| crystal | symmetry | case | method | result | observed |
|---|---|---|---|---|---|
| Li3Be2I7 | C2/m | - | r2SCAN+rVV10 | density 4.20 g/cm³; energy above competing phases 57 meV/atom; cohesive energy 2.85 eV/atom | - |
| N2BrCl | R3m | - | r2SCAN+D4 | density 2.04 g/cm³; energy above competing phases 54 meV/atom | - |
| Hg2SeCl2 | I-4m2 | - | r2SCAN+rVV10 | density 6.64 g/cm³; energy above competing phases 115 meV/atom; cohesive energy 1.91 eV/atom | - |
| Tm3CuGeS7 | P63 | no spin | DFT-r2SCAN | density 6.06 g/cm³ | - |
| Y2SbI2 | P-3m1 | - | r2SCAN+rVV10 | density 5.34 g/cm³; energy above competing phases -61 meV/atom; cohesive energy 4.38 eV/atom; states at Fermi level 0.29 per eV per atom | - |
| BWO (Bi2WO6) | I-42m | - | r2SCAN+rVV10 | density 8.28 g/cm³; energy above competing phases 169 meV/atom; cohesive energy 5.13 eV/atom | Bi2WO6 (Pca21): density 9.5 g/cm³ |
| Cs3Au3Se4 | C2/m | - | r2SCAN+rVV10 | density 6.23 g/cm³; energy above competing phases 90 meV/atom; cohesive energy 3.17 eV/atom | - |
| In5Sn3 | P21/m | - | DFT-r2SCAN | density 5.95 g/cm³; cohesive energy 2.68 eV/atom; states at Fermi level 0.232 per eV per atom | - |
| LiSn | I4_1/amd | - | r2SCAN+rVV10 | density 5.01 g/cm³; energy above competing phases 50 meV/atom; cohesive energy 2.84 eV/atom; states at Fermi level 0.27 per eV per atom | - |
| durangite (NaAl(AsO4)F) | - | - | DFT-r2SCAN | density 3.91 g/cm³; energy above competing phases -43 meV/atom; cohesive energy 4.92 eV/atom | density 3.915 g/cm³ (durangite, monoclinic, calculated from X-ray cell) |
| BiCdO2I | P4mm | - | rev-vdW-DF2 | density 6.89 g/cm³ | - |
| Ca2MgWO6 | R3 | - | DFT-r2SCAN | density 5.47 g/cm³; energy above competing phases 23 meV/atom; cohesive energy 6.08 eV/atom | - |
| Ca7NiGe | P-6m2 | - | DFT-PBEsol | density 2.16 g/cm³; states at Fermi level 1.07 per eV per atom | - |
| KB2F7 | Pc | - | r2SCAN+rVV10 | density 2.51 g/cm³; energy above competing phases 9 meV/atom; cohesive energy 5.14 eV/atom | - |
| Ba3Ag2Te6 | Imm2 | - | r2SCAN+rVV10 | density 6.33 g/cm³; energy above competing phases -18 meV/atom; cohesive energy 3.77 eV/atom | - |
| HoMgSiH | P4/nmm | - | DFT-r2SCAN | density 5.60 g/cm³; energy above competing phases 49 meV/atom; states at Fermi level 0.07 per eV per atom | - |
| tin(II) bromide iodide (SnIBr) | Pnma | - | r2SCAN+rVV10 | density 5.38 g/cm³; energy above competing phases 22 meV/atom; cohesive energy 2.80 eV/atom | - |
| Ta3Ir3ZnSb2 | Imm2 | - | DFT-r2SCAN | density 13.74 g/cm³; energy above competing phases 1 meV/atom; cohesive energy 6.30 eV/atom | - |
| Bi4CdSe7 | P-3m1 | - | vdW-DF3-opt2 | density 7.49 g/cm³; energy above competing phases 4 meV/atom | - |
| LaCuSnH | P-3m1 | - | DFT-r2SCAN | density 7.01 g/cm³; energy above competing phases 29 meV/atom; cohesive energy 3.95 eV/atom; states at Fermi level 0.43 per eV per atom | - |
| Cs2Au | I4/mmm | - | r2SCAN+rVV10 | density 4.55 g/cm³; energy above competing phases 19 meV/atom; cohesive energy 2.00 eV/atom; states at Fermi level 0.58 per eV per atom | - |
| LiLuO2 | Pnma | - | DFT-r2SCAN | density 7.62 g/cm³; energy above competing phases -27 meV/atom; cohesive energy 6.08 eV/atom | - |
| NiAs-type IrSn | - | - | DFT-r2SCAN | density 13.30 g/cm³; energy above competing phases -20 meV/atom; cohesive energy 5.45 eV/atom; states at Fermi level 0.37 per eV per atom | - |
| YTh | P4/mmm | - | DFT-PBEsol | density 8.72 g/cm³; states at Fermi level 1.26 per eV per atom | - |